First-principles data

HSE06 hybrid DFT gives N on O's site next to interstitial Cu in α-quartz SiO2 (P3221) (in its lowest form at each charge) (remark: the supercell may bias an open shell's anisotropy; not checked against measurements) a change in formation energy per unit tensile biaxial strain in the (001) plane for charge state +1 with the Fermi level at the valence band maximum of -67 meV/%, a dE_f/dε for uniaxial stress ∥ [100] (ε > 0 in tension, q = +1, E_F = E_VBM, min. over orientations) of -39 meV/% and a max ∂E_form/∂ε for [100] uniaxial stress, tension positive, maximum taken over orientations, charge state q = +1, ε_F = VBM of -24 meV/%.
HSE06 hybrid DFT gives a F–vacancy defect pair (FO–VO) in θ-aluminum oxide (C2/m) (charge-state-specific ground-state geometry) (remark: the supercell may bias an open shell's anisotropy; not checked against measurements) a formation energy sensitivity to equibiaxial tensile strain in the (001) plane for the defect with charge 0, ∂E_form/∂ε of 45 meV/% and a dE_f/dε (uniaxial stress ∥ [100], tensile ε > 0, q = 0) of -15 meV/%.
HSE06 hybrid DFT gives a Zr dopant on a Hf site (ZrHf) in monoclinic hafnia (P21/c) (charge-state-specific ground-state geometry) (remark: the supercell may bias an open shell's anisotropy; not checked against measurements) a change in formation energy per unit tensile biaxial strain in the (001) plane for charge state -1 with the Fermi level at the valence band maximum of -74 meV/% and a slope of defect formation energy vs. tensile strain, uniaxial stress along [100], charge -1, Fermi level at the valence band edge of -68 meV/%.
DD-r²SCAN predicts that an Ir dopant on a Zr site (IrZr) in baddeleyite (zirconium dioxide) (charge-state-specific ground-state geometry) (remark: the supercell may bias an open shell's anisotropy; not checked against measurements) has a formation energy sensitivity to equibiaxial tensile strain in the (001) plane for the defect with charge 0, ∂E_form/∂ε of 106 meV/% and a dE_f/dε (uniaxial stress ∥ [100], tensile ε > 0, q = 0) of -7 meV/%.
DD-r²SCAN predicts that an Ag dopant on a Ga site (AgGa) in monoclinic IGZO (InGaZnO4) (P2/m) (ordered cations, ground-state configuration in each charge state) (remark: the supercell may bias an open shell's anisotropy; not checked against measurements) has a change in formation energy per unit tensile biaxial strain in the (001) plane for charge state -1 with the Fermi level at the valence band maximum of -201 meV/% and a slope of defect formation energy vs. tensile strain, uniaxial stress along [100], charge -1, Fermi level at the valence band edge of -34 meV/%.
r2SCAN meta-GGA predicts that an O–O defect pair (O_i–O_i) in beta-silicon nitride (charge-state-specific ground-state geometry) (remark: the supercell may bias an open shell's anisotropy; not checked against measurements) has a change in formation energy per unit tensile biaxial strain in the (001) plane for charge state -1 with the Fermi level at the valence band maximum of -319 meV/%, a dE_f/dε for uniaxial stress ∥ [100] (ε > 0 in tension, q = -1, E_F = E_VBM, min. over orientations) of -153 meV/% and a max ∂E_form/∂ε for [100] uniaxial stress, tension positive, maximum taken over orientations, charge state q = -1, ε_F = VBM of -39 meV/%.
r2SCAN meta-GGA predicts that a Ge–O defect pair (Ge_Ga–O_i) in monoclinic gallium(III) oxide (charge-state-specific ground-state geometry) (remark: the pair may not be bound; the supercell may bias an open shell's anisotropy; not checked against measurements) has a change in formation energy per unit tensile biaxial strain in the (001) plane for charge state +2 with the Fermi level at the valence band maximum of -127 meV/% and a slope of defect formation energy vs. tensile strain, uniaxial stress along [100], charge +2, Fermi level at the valence band edge of -13 meV/%.
HSE06 hybrid DFT gives a magnesium–oxygen divacancy (VMg–VO) in periclase (magnesia) (charge-state-specific ground-state geometry) (remark: the supercell may bias an open shell's anisotropy; not checked against measurements) a minimum dE_f/dε over defect orientations for biaxial tensile strain in the (001) plane, q = -1, E_F at the VBM of -82 meV/%, a maximum dE_f/dε over defect orientations for biaxial tensile strain in the (001) plane, q = -1, E_F at the VBM of -32 meV/%, a dE_f/dε for uniaxial stress ∥ [110] (ε > 0 in tension, q = -1, E_F = E_VBM, min. over orientations) of -39 meV/% and a max ∂E_form/∂ε for [110] uniaxial stress, tension positive, maximum taken over orientations, charge state q = -1, ε_F = VBM of -15 meV/%.
DD-r²SCAN predicts that an Os dopant on an In site (OsIn) in c-indium(III) oxide (charge-state-specific ground-state geometry) (remark: the supercell may bias an open shell's anisotropy; not checked against measurements) has a minimum dE_f/dε over defect orientations for biaxial tensile strain in the (001) plane, q = +3, E_F at the VBM of -19 meV/%, a maximum dE_f/dε over defect orientations for biaxial tensile strain in the (001) plane, q = +3, E_F at the VBM of 9 meV/%, a dE_f/dε for uniaxial stress ∥ [110] (ε > 0 in tension, q = +3, E_F = E_VBM, min. over orientations) of -17 meV/% and a max ∂E_form/∂ε for [110] uniaxial stress, tension positive, maximum taken over orientations, charge state q = +3, ε_F = VBM of 4 meV/%.